Calculated properties

Compound & Symmetry & Functional & Electron-phonon resistivity at 300 K [μΩ·cm] \\
\hline
CaCuZnAl & R3m & r2SCAN meta-GGA & 12 \\